| formula | space group | system | functional | remark | result | experiment |
|---|---|---|---|---|---|---|
| NbWO5 | P4/nmm | - | PBEsol | - | density of states within about 0.4 eV of the Fermi level 0.282 states/eV per atom | - |
| O6RuZn4 | R-3c, no. 167 | - | PBEsol | doubtful | density of states within about 0.4 eV of the Fermi level 0.308 states/eV per atom | - |
| ordered In0.5Al0.5P0.375As0.625 | Cm, no. 8 | neutral As on the Al site (AsAl) (next to 1 As and 3 P), 32-atom supercell, elemental reference states | vdW-DF3-opt2 | doubtful: it includes the strain energy of another functional's geometry | defect formation energy 2.44 eV | - |
| CaLa2Se4 | I-42d, no. 122 | I incorporated on the Se sublattice (ISe), site fraction 1/16 | PBEsol | - | substitution energy 1.45 eV | - |
| AgCuMg3Y3Zn | P-6, no. 174 | - | MS0 | - | density of states within about 0.4 eV of the Fermi level 0.800 states/eV per atom | - |
| Sr4SSe3 | P2/c | neutral S vacancy, 32-atom cell, from the pure elements | MACE-MPA-0 (machine-learned potential) | - | defect formation energy 4.82 eV | - |
| Fe3Si | P63/mmc | - | HSEsol | - | net moment 1.91 μB/atom | Fe3Si (DO3, Fm-3m): saturation moment per atom = 1.2 μB (extrapolated to 0 K) |
| MnPd2In | Fm-3m | (110) surface, 6.7 Å film | HSE06 | doubtful: it includes the strain energy of another functional's geometry | surface energy 1.15 J/m2 | - |
| Ag2AlPd2 | I4/mmm, no. 139 | (110) slab, 4.1 Å slab | r2SCAN+SOC | doubtful | density of states within about 0.2 eV of the Fermi level 0.383 states/eV per atom | - |
| Co2Ni3Si10 | I4/mmm, no. 139 | Al incorporated on the Si sublattice (AlSi) (site 3 of 3), with 10% aluminum | r2SCAN | - | lattice constant a 3.785 Å; lattice constant c 26.91 Å; mean distance from the doped site to its 4 nearest neighbours 2.368 Å; change in volume per atom 1.322 % | - |
| Pd3Cu | Pm-3m | (311) surface, 11.5 Å film | SOGGA | doubtful: it includes the strain energy of another functional's geometry | surface energy 2.09 J/m2 | - |
| LaMg2Y2 | Cmcm, no. 63 | (001) slab, 11.0 Å slab | vdW-DF-C09 | - | work function 2.71 eV | - |
| MnSnTe4Tl2 | I-42m, no. 121 | (100) slab, 8.4 Å slab | PBEsol | not the ground state | ionization energy 5.04 eV | - |
| C4HfMoZr2 | R3m, no. 160 | - | PBEsol | - | calculated band gap 0.00 eV | - |
| AgGaHg2S4 | I-42m, no. 121 | - | HSE06 | - | calculated band gap 1.22 eV | - |
| ordered In0.6Al0.2Ga0.2P0.4As0.6 | Pm, no. 6 | - | SCAN | - | calculated band gap 0.53 eV | - |
| Ca4In5Y | P4/mmm, no. 123 | (110) slab, 8.0 Å slab | r2SCAN | doubtful: the cells may differ in a second way, such as a distortion that only some of them made, so their differences needn't come from the stated change | distance between the film's outermost nuclei 5.707 Å | - |
| Co8Mn4PbSn3 | Pm-3m, no. 221 | - | r2SCAN+rVV10 | - | net moment 1.31 μB/atom | - |
| Ir6Nb7 | R-3m, no. 166 | neutral N in an interstitial position (N_{i}), 52-site supercell, μ_Ir at the Ir-rich limit | r2SCAN+SOC | doubtful: it includes the strain energy of another functional's geometry | defect formation energy -0.65 eV | - |
| BaPPd | P2_13, no. 198 | neutral P-site vacancy (VP), 24 atoms per supercell | r2SCAN | - | mean outward shift of the defect site's first shell of neighbours 0.334 Å; largest shift of a host atom 0.337 Å | - |
| AlAs3Ga7N5 | P1, no. 1 | C incorporated on the N sublattice (CN) (site 3 of 5), site fraction 1/10 | WC | doubtful: it includes the strain energy of another functional's geometry | substitution energy 1.43 eV | - |
| MoN2Zn | P6_3mc, no. 186 | (11-20) slab, 4.3 Å slab | optB88-vdW | doubtful: the gap is so narrow that the bands may be crossed or inverted | calculated smallest direct gap 0.312 eV | - |
| Au4InSi | P-1 | (100) surface, 4.5 Å film | HSE06 | - | calculated band gap 0.00 eV | - |
| BaBi3Pt | P1, no. 1 | - | PBEsol | - | density of states within about 0.4 eV of the Fermi level 0.481 states/eV per atom | - |